DFT results

MgHfPdCu [F-43m] by r2SCAN -> volume-normalized absorption cross section of a small nanosphere in water (400–700 nm) 25 μm²/μm³, volume-normalized absorption cross section of a small nanosphere in water (700–1350 nm) 6.2 μm²/μm³
Cu2IrSc6 [Immm] by r2SCAN -> volume-normalized absorption cross section of a small nanosphere in water (400–700 nm) 19 μm²/μm³, volume-normalized absorption cross section of a small nanosphere in water (700–1350 nm) 5.2 μm²/μm³
IrMgNa2O4 [P2/m] by r2SCAN -> volume-normalized absorption cross section of a small nanosphere in water (400–700 nm) 4.8 μm²/μm³, volume-normalized absorption cross section of a small nanosphere in water (700–1350 nm) 0.66 μm²/μm³
Pd8GeTe2 [C2/m] by r2SCAN -> volume-normalized absorption cross section of a small nanosphere in water (400–700 nm) 19 μm²/μm³, volume-normalized absorption cross section of a small nanosphere in water (700–1350 nm) 5.6 μm²/μm³